Simulation summary

rhombohedral CuIrS2 [R-3m, no. 166] | optB86b-vdW (remark: doubtful: it includes the strain energy of another functional's geometry) | E_f: -0.35 eV atom⁻¹
monoclinic SnPb4HgSe6 [C2, no. 5] | HSE (remark: doubtful: it includes the strain energy of another functional's geometry) | E_f: -0.48 eV atom⁻¹